Q: What does RPBE on rescaled r2SCAN geometries give for a free-standing 1.74 nm thick (111) film of cubic CoSi2 (cobalt disilicide) (space group Fm-3m, #225) (17-layer slab, Si-terminated on both sides, outermost Si–Si interlayer spacing 1.53 Å before relaxation)?
A: The DOS at E_F is 0.357 states/(eV atom).

Q: What does LDA on PBEsol geometries give for randomly placed interstitial N atoms in hexagonal Ti (titanium) (space group P6_3/mmc, #194) (concentration of 3.1 per 100 host sites)?
A: The DOS at E_F is 0.89 states/(eV atom).

Q: What does PBEsol on rescaled r2SCAN geometries give for a free-standing 0.98 nm diameter [100] nanowire of TaP (space group I41md) (16 atoms per repeat, as Ta8P8)?
A: The DOS at E_F is 0.436 states/(eV atom).

Task: estimate the PBEsol on rescaled r2SCAN geometries result for a free-standing 2.12 nm diameter [2-1-10] nanowire of hexagonal Os (osmium) (space group P6_3/mmc, #194) (69-atom repeat unit).
Answer: DOS at E_F 0.847 states/(eV atom)